Calculated properties

At the ωB97M-V/SMD//B3LYP-D4 with no outer waters level, [Cu(H3SiO4)(OH)(H2O)3](aq) (square pyramidal, doublet, ligand bound by 1 O, protonated at O ×3; ligand, in any protonation state: silicate) shows a Wiberg index of the copper–oxygen bond to the ligand of 0.26, a Cu–OH Wiberg bond index of 0.30, a minimum Cu–water Wiberg bond order of 0.06 and a largest Wiberg index between copper and any aqua ligand of 0.15.

According to ωB97M-V/SMD//B3LYP-D4 with no outer waters, [Cu(NO3)(OH)]- in aqueous media (linear, singlet, ligand bound by 1 O; ligand, in any protonation state: nitrate) has a Wiberg index of the copper–oxygen bond to the ligand of 0.21 and a Cu–OH Wiberg bond index of 0.31.